With RPBE//rev-vdW-DF2, we obtain for the reaction Ir(MeCp)(cod)* → Ir(cod)* + (MeCp)* on Ir(111) precovered with 5.0 O per nm² (1.61 nm² cell, cod: 1,5-cyclooctadiene) (remark: the barrier may be too high, as the path starts above the reactants' lowest state; the saddle is mainly another motion than the bond's breaking; the reactant is unbound in this method, so this means little) an activation barrier from the adsorbed reactant of 1.92 eV. With optB88-vdW//rev-vdW-DF2, we obtain for I loss from adsorbed CH3CH2I to give C2H5* and I* on Rh(111) after preadsorption of 1.9 C5H5 per nm² (supercell area of 1.57 nm²) (remark: the same calculation in rev-vdW-DF2 missed its lab check on clean surfaces' barriers) an activation barrier from the adsorbed reactant of 0.37 eV and a reverse activation barrier from the separately adsorbed products of 1.72 eV.